compound & space group & case & functional & remark & result \\
\hline
monoclinic ZrO2 & P21/c & Nb on Zr's site, charge -1, spin 1, about C1 symmetry, nucleus: Zr with 7 O at 2.05 to 2.29 Å, 3.43 Å from the atom with the most spin & r2SCAN on HSE06 geometries & - & ∫(ρ↑ − ρ↓) dV over the atom's Voronoi cell 0.018 electrons \\
beta-silicon nitride & - & Si–Ti complex (SiN–TiSi), charge 0, spin 1/2, on the N site with 3 Si at a mean 1.73 Å, about Cs symmetry, nucleus: Si with 4 N at 1.71 to 1.75 Å, 3.62 Å from the atom with the most spin, mean of 2 alike & DFT-HSE06 & - & ∫(ρ↑ − ρ↓) dV over the atom's Voronoi cell 0.002 electrons; spin-up minus spin-down s occupation in the atom's PAW sphere 0.001 electrons; p-orbital spin population in the atom's PAW sphere 0.001 electrons \\
β-Ga2O3 & C2/m & Ti on Ga's site next to Zn on Ga's site, charge +1, spin 1/2, on the Ga site with 4 O at a mean 1.84 Å and the Ga site with 6 O at a mean 2.00 Å, about C1 symmetry, nucleus: Ga with 4 O at 1.82 to 1.87 Å, 3.24 Å from the atom with the most spin & DD-PBE0 on HSE06 geometries & - & ∫(ρ↑ − ρ↓) dV over the atom's Voronoi cell -0.003 electrons \\
diamond-cubic germanium & - & Cd at a substitutional site (CdGe), at the measured lattice, charge -1, spin 1/2, about Cs symmetry, nucleus: Ge with 4 Ge at 2.43 to 2.46 Å, 6.28 Å from the atom with the most spin & DFT-HSE06 & probably depends on the cell's size; sensitive to the k-mesh & ∫(ρ↑ − ρ↓) dV over the atom's Voronoi cell 0.015 electrons; spin-up minus spin-down s occupation in the atom's PAW sphere 0.001 electrons; p-orbital spin population in the atom's PAW sphere 0.009 electrons \\
HZO (HfZrO$_{4}$) & Pc & C–Si complex (CO–SiHf), polar orthorhombic phase, Hf and Zr in alternate (001) planes, charge -1, spin 1/2, on the O site with 2 Hf and 2 Zr at a mean 2.19 Å, about C1 symmetry, nucleus: Hf with 6 O at 2.04 to 2.36 Å and 1 C at 2.35 Å, 2.35 Å from the atom with the most spin & DD-PBE0 on HSE06 geometries & this charge is never the stable one & ∫(ρ↑ − ρ↓) dV over the atom's Voronoi cell 0.040 electrons \\
4H-silicon carbide & - & Nb dopant on a Si site (NbSi), 4H polytype, charge 0, spin 1/2, on the quasi-cubic site of Si, about C1 symmetry, nucleus: Si with 4 C at 1.85 to 1.89 Å, 3.16 Å from the atom with the most spin & DFT-HSE06 & not fully relaxed & ∫(ρ↑ − ρ↓) dV over the atom's Voronoi cell 0.015 electrons; spin-up minus spin-down s occupation in the atom's PAW sphere 0.005 electrons; p-orbital spin population in the atom's PAW sphere 0.007 electrons \\
zinc-blende SiGe & - & interstitial Mn atom (Mn$_{\mathrm{i}}$), an ordered alloy, charge +2, spin 5/2, about Td symmetry, nucleus: Ge with 4 Si at 2.40 to 2.47 Å and 1 Mn at 2.83 Å, 2.83 Å from the atom with the most spin, mean of 6 alike & DD-PBE0 on HSE06 geometries & - & ∫(ρ↑ − ρ↓) dV over the atom's Voronoi cell 0.043 electrons \\
alpha-aluminum oxide & R$\bar{3}$c & Ge–Mg complex (GeAl–MgAl), charge +1, spin 1/2, about C1 symmetry, nucleus: Mg with 6 O at 1.93 to 2.11 Å, part of the defect, 2.01 Å from the atom with the most spin & r2SCAN on HSE06 geometries & HSE06, which gave the structure, may spread the hole too far & ∫(ρ↑ − ρ↓) dV over the atom's Voronoi cell 0.000 electrons \\
diamond cubic silicon & - & Sn–Co complex (Sn$_{\mathrm{Si}}$–Co$_{\mathrm{i}}$), charge +1, spin 1, about C2v symmetry, nucleus: Si with 4 Si at 2.35 to 2.36 Å, 4.53 Å from the atom with the most spin, mean of 4 alike & PBEsol on HSE06 geometries & - & ∫(ρ↑ − ρ↓) dV over the atom's Voronoi cell 0.015 electrons \\
hexagonal lanthana & - & Y–vacancy complex (YLa–VO), charge -1, spin 1/2, on the O site with 6 La at a mean 2.73 Å, about C1 symmetry, nucleus: La with 7 O at 2.36 to 2.84 Å, with the most spin & DFT-HSE06 & this charge is never the stable one; the defect's images may have set the spin's place & ∫(ρ↑ − ρ↓) dV over the atom's Voronoi cell 0.081 electrons; p-orbital spin population in the atom's PAW sphere 0.003 electrons; d-projected spin magnetization within the atom's PAW sphere 0.035 electrons; f component of the site's PAW-sphere spin magnetisation 0.009 electrons \\
rutile tin dioxide & - & Al–Nb complex (AlSn–NbSn), charge +1, spin 1/2, about Cs symmetry, nucleus: Sn with 6 O at 2.03 to 2.25 Å, 2.25 Å from the atom with the most spin & PBEsol on HSE06 geometries & - & ∫(ρ↑ − ρ↓) dV over the atom's Voronoi cell -0.006 electrons \\
alpha-gallium nitride & - & Fe–N complex (Fe$_{\mathrm{Ga}}$–N$_{\mathrm{i}}$), charge -1, spin 3/2, about Cs symmetry, nucleus: Fe with 5 N at 1.91 to 2.10 Å, part of the defect and with the most spin & DD-PBE0 on HSE06 geometries & - & ∫(ρ↑ − ρ↓) dV over the atom's Voronoi cell 2.963 electrons \\